Computed values

## InGaZnO4 in the amorphous state, In atom (bonded to 6 O at 2.06 to 2.39 Å), undefected host, quenched structure no. 3
r2SCAN with semicore states results
remark: such values missed their lab check, which had only other elements; a learned potential made the glass
quadrupole coupling C_Q of ¹¹⁵In: -264 MHz